DFT results

Formula & Functional & Hafnium-nitrogen distance in the activated complex (bond being broken) [Å] & TS imaginary mode frequency with a frozen slab (absolute value) [1/cm] & net Bader charge on the adsorbate in the activated complex [e] & ZPE correction to E$_{a}$,fwd [eV] \\
\hline
reaction HfCp(NH)Cl3* → HfCpCl3* + NH* on Hf/N-terminated HfN(100) & rev-vdW-DF2 & 2.96 & 55 & -1.73 & -0.02 \\